Simulation summary

compound, system, functional, remark, mean bond length ⟨r⟩ of the stretching bonds [Å]
α-cristobalite SiO2(101) with 4.9 single silanols per nm², "band of the O-H stretch of OH bonded to Hf and Ti (one mode per cell) at the reacting site after the step Hf-O-H* + TiCl4 → Hf-O-TiCl3* + HCl (earlier: HfCl4 binds at O-H and loses Cl as HCl, then H2O replaces the grafted group's Cl with OH, releasing HCl (three times)), 1.6 nm² cell", GGA-PBEsol, the product may have lower forms, 0.974